First-principles data

| crystal | symmetry | system | method | CBM effective mass [m0] |
|---|---|---|---|---|
| W2Mo2Te5SSe2 | Cm | (100) in-plane biaxial strain of +2.4% | SCAN | 0.73 |